Calculated properties

Crystal, Space group, System, Method, Remark, Result
Hf4 Pd1 Pt1, "P4/mmm, no. 123", -, PBEsol, -, mean atomic volume 18.8 A^3/atom
B2 Ga1 P3, "Imm2, no. 44", -, PET-MAD-S 1.6 (machine-learned potential), -, minimum optical phonon frequency ω_min at the Γ point (imaginary modes negative) 159.9 1/cm
B1 Mo2 P1, "P63/mmc, no. 194", -, OFR2, -, density of electronic states g(E) within roughly 0.2 eV on either side of the Fermi level 0.598 states/eV per atom
Cu1 Hg5, "P4/mmm, no. 123", -, r2SCAN, -, ρ 13.13 g/cm^3; mean nearest-neighbour (NN) spacing 2.936 Å; unit-cell parameter a 3.099 Å; unit-cell parameter c 14.04 Å; mean Hg-site bond distance (CN = 12) 3.241 Å
Ba1 Cu1 Ir1 Ni1, "R3m, no. 160", (0001) in-plane biaxial strain of +1.6%, r2SCAN, without LO-TO splitting, highest-frequency Γ mode without LO–TO splitting 221 1/cm
L12 Ni3Ge, Pm-3m, "-4.5% biaxial strain in the (111) plane, other dimensions held", r2SCAN, -, average v_F 1.692 10⁵ m/s; ΔE vs. the undeformed cell 83.99 meV per atom; mean biaxial stress (tension positive) -30.86 GPa
VIrGe, F-43m, -, RPA@r2SCAN, -, ΔE_f -0.47 eV/atom
Lu2HfN3, P-3m1, -, mTASK, -, density of electronic states g(E) within roughly 0.2 eV on either side of the Fermi level 0.143 states/eV per atom
PbMn2I6, C2/m, -, HSE06, -, max. atomic spin moment m_s 4.706 μB
C3 Si2 Sn3, "Fmm2, no. 42", -, PET-MAD-S 1.6 (machine-learned potential), -, mean atomic volume 17.8 A^3/atom
B2 Ba2 Ca1 Se6, "C2/m, no. 12", -, PBEsol, -, bulk modulus B 36 GPa
As2 In3 P1, "Imm2, no. 44", -, PBEsol, -, minimum optical phonon frequency ω_min at the Γ point (imaginary modes negative) 51.42 1/cm; Tr(κ_L)/3 at 300 K 29.16 W/(m K); directionally averaged lattice thermal conductivity at 300 K without isotope scattering 29.22 W/(m K)
Br3 Cl1 Cs2 Pd1, "Amm2, no. 38", -, BLYP, doubtful, hole conductivity effective mass (directional harmonic mean) 4.787 m₀
As1 Fr1 Na2 Se4, "I-42m, no. 121", -, PET-MAD-S 1.6 (machine-learned potential), without LO-TO splitting, highest-frequency Γ mode without LO–TO splitting 280 1/cm
Hg1 S2 Se1 Zn2, "Imm2, no. 44", -, PBEsol, -, isotropic aggregate V_S 2.032 km s⁻¹; Debye temperature (elastic) 241.9 K
Cu1 Gd1 Ge2 Mn1, "I-4m2, no. 119", -, PBEsol+SOC, -, density of electronic states g(E) within roughly 0.2 eV on either side of the Fermi level 0.529 states/eV per atom; max. atomic spin moment m_s 6.789 μB; maximum absolute local orbital moment 0.055 μB